With transition-state theory with Eckart tunneling on PW6B95-D3(BJ)//ωB97X-D3(BJ), we obtain for the gas-phase reaction Si(CH3)3(OCH3) + cyclo[OSiH2OSiH2OSiH2] → Si(CH3)3(OSiH2OSiH2OSiH2OCH3) (second reactant: a molecular model of a siloxane ring of three Si; surface modeled: silica) (remark: not checked against measurements) a log10(k∞/cm³ molecule⁻¹ s⁻¹) at 100 °C of -29.4, a log10(k∞/cm³ molecule⁻¹ s⁻¹) at 200 °C of -26.6, a log10(k∞/cm³ molecule⁻¹ s⁻¹) at 300 °C of -24.7 and a log10(k∞/cm³ molecule⁻¹ s⁻¹) at 400 °C of -23.4.
Calculations on the gas-phase ligand exchange AlF3 + SiH2Cl2 → AlClF2 + SiH2ClF with transition-state theory with Eckart tunneling on CCSD(T)//ωB97X-D3(BJ) (remark: not checked against measurements; overstated, as the saddle lies below the reactants) yield a log10(k∞/cm³ molecule⁻¹ s⁻¹) at 100 °C of -13.4, a log10(k∞/cm³ molecule⁻¹ s⁻¹) at 200 °C of -13.6, a log10(k∞/cm³ molecule⁻¹ s⁻¹) at 300 °C of -13.7 and a log10(k∞/cm³ molecule⁻¹ s⁻¹) at 400 °C of -13.7.
Calculations on the protonolysis reaction SiH3CH3(g) + HCl(g) → SiH3Cl(g) + CH4(g) with transition-state theory with Eckart tunneling on PBE0-D3(BJ)//ωB97X-D3(BJ) (remark: the same calculation in ωB97M-V missed its lab check on rates) yield a log10(k∞/cm³ molecule⁻¹ s⁻¹) at 100 °C of -34.5, a log10(k∞/cm³ molecule⁻¹ s⁻¹) at 200 °C of -29.9, a log10(k∞/cm³ molecule⁻¹ s⁻¹) at 300 °C of -26.9 and a log10(k∞/cm³ molecule⁻¹ s⁻¹) at 400 °C of -24.7.
Calculations on the gas-phase reaction Si(CH3)2(N(CH3)2)2 + C6H5OH → Si(CH3)2(OC6H5)(N(CH3)2) + HN(CH3)2 (second reactant: a molecular model of a phenolic hydroxyl; surface modeled: an oxidised carbon mask, or a resist) with transition-state theory with Eckart tunneling on ωB97M-V//ωB97X-D3(BJ) (remark: not checked against measurements; part of the path wasn't followed, so the barrier may be higher) yield a log10(k∞/cm³ molecule⁻¹ s⁻¹) at 100 °C of -23.5, a log10(k∞/cm³ molecule⁻¹ s⁻¹) at 200 °C of -22.0, a log10(k∞/cm³ molecule⁻¹ s⁻¹) at 300 °C of -21.1 and a log10(k∞/cm³ molecule⁻¹ s⁻¹) at 400 °C of -20.4.